r2SCAN gives the stillwellite-type AsBBaO5 (11-20) surface (top layer half a plane of O, then BaAs (out of BaBAs), 2 O and 2 B, from the bulk band edges) a conduction band minimum below the vacuum level of 2.62 eV. HSE06 gives the BaF10Zr2 (11-2) surface (C2/c) (top layer F (out of 3 F), then 2 F, 2 F (out of 3 F) and F, from the bulk band edges) a conduction band minimum below the vacuum level of 3.16 eV. HSE06 gives the beta-yttrium trifluoride (101) surface (top layer F, then F, from the bulk band edges) a conduction band minimum below the vacuum level of 0.60 eV. HSE06 predicts that the H7Mg2Sm (100) surface (P4_12_12) (top layer H (out of MgH2), then MgH (out of MgH2), 2 H, H, H, Sm2Mg2H2, H, H, 2 H, MgH2, MgH2 and 2 H, from the bulk band edges) (remark: 4f levels left out) has a conduction band minimum below the vacuum level of 2.48 eV.